Computed values

Q: What does r2SCAN+rVV10 give for Zn₃In₂Te₆ (R3) (at 300 K)?
A: The median free path (heat carriers) is 100 nm, the median speed (heat carriers) is 1.6 km/s and the median lifetime (heat carriers) is 57 ps.

Q: What does r2SCAN give for Ba2TiOF6 (Cc)?
A: The largest longitudinal e is 0.96 C/m², the largest longitudinal d is 10.8 pC/N, the largest shear d is 13.8 pC/N, the size of hydrostatic d is 3.1 pC/N, the largest longitudinal g is 86.3 mV m/N and the largest thickness coupling k2 is 6.3 %.

Task: estimate the r2SCAN + SOC result for free carriers (electrons) in CuScTe₂ (R3m) (remark: The undoped crystal's own electrons and holes change the coefficient by 10 μV/K or more up to 10²⁰ per cm³ at 300 K, up to 10²⁰ at 600 K and up to 10²¹ at 900 K, and the second set's often at heavier doping and lower temperature too. Those values hang on the overlap, and on giving electrons and holes the same relaxation time. r2SCAN can close a real gap. HSE06 gives these bands a gap of 0.40 eV).
Answer: Seebeck coefficient at 900 K (doping 1e+18 per cm³) -7 μV/K, Seebeck coefficient at 900 K (doping 1e+19 per cm³) -14 μV/K, Seebeck coefficient at 900 K (doping 1e+20 per cm³) -76 μV/K and Seebeck coefficient at 900 K (doping 1e+21 per cm³) -139 μV/K

Task: estimate the r2SCAN+rVV10 result for ZnBeTe₂ (Pna2₁) (remark: without LO-TO splitting).
Answer: highest zone-center phonon 465 cm-1

Task: estimate the HSE06 result for C2H6K3O8P (P-1).
Answer: electronic permittivity 2.21, refractive index 1.49, birefringence 0.059, reflectance below the gap 0.038 and electronic polarisability 16.2 Å³ per formula unit

Q: What does r2SCAN give for CrB₂O₆ (Ibam) (remark: has imaginary modes)?
A: The electronic permittivity is 4.29, the ionic permittivity is 10.7, the refractive index is 2.07, the birefringence is 0.466, the reflectance below the gap is 0.122 and the electronic polarisability is 11.9 Å³ per formula unit.

Q: What does r2SCAN + SOC give for electrons in SrCuScSeS2 (Cmcm) (remark: The undoped crystal's own electrons and holes change the coefficient by 10 μV/K or more up to 10¹⁸ per cm³ at 900 K, and the second set's often at heavier doping and lower temperature too. Those values hang on the gap, and on giving electrons and holes the same relaxation time. r2SCAN usually makes a gap too narrow. HSE06 gives these bands a gap of 1.68 eV)?
A: The Seebeck coefficient at 900 K (doping 1e+18 per cm³) is -582 μV/K, the Seebeck coefficient at 900 K (doping 1e+19 per cm³) is -461 μV/K, the Seebeck coefficient at 900 K (doping 1e+20 per cm³) is -269 μV/K and the Seebeck coefficient at 900 K (doping 1e+21 per cm³) is -106 μV/K.

Q: What does r2SCAN + SOC give for free carriers (electrons) in AgCuAl₂S₄ (I4̄2m)?
A: The highest power factor over relaxation time (300 K) is 2.1 ×10¹⁰ W/(m K² s), the highest power factor over relaxation time (600 K) is 5.6 ×10¹⁰ W/(m K² s) and the highest power factor over relaxation time (900 K) is 14 ×10¹⁰ W/(m K² s).

Task: estimate the r2SCAN result for Be2SnGeAs4 (I-4) (at 600 K).
Answer: frequency below which heat is carried in 100 nm grains (50%) 71 cm-1 and frequency below which heat is carried in 100 nm grains (90%) 158 cm-1

Q: What does HSE06 + SOC give for hole transport in PbSb2O6-type CaSb₂O₆ (P3̄1m) (remark: The holes are so heavy that they may hop rather than move in bands, which the calculation assumes)?
A: The Seebeck coefficient at 600 K (doping 1e+18 per cm³) is 861 μV/K, the Seebeck coefficient at 600 K (doping 1e+19 per cm³) is 663 μV/K, the Seebeck coefficient at 600 K (doping 1e+20 per cm³) is 465 μV/K and the Seebeck coefficient at 600 K (doping 1e+21 per cm³) is 270 μV/K.

Task: estimate the r2SCAN+U result for AgCuCrF6 (C2/c) (at 300 K).
Answer: frequency below which heat is carried (50%) 46 cm-1 and frequency below which heat is carried (90%) 201 cm-1

Task: estimate the r2SCAN result for Cs₂S₂O₈ (P2₁/c).
Answer: mean on site force constant (Cs) 31 N/m, mean on site force constant (S) 1250 N/m and mean on site force constant (O) 362 N/m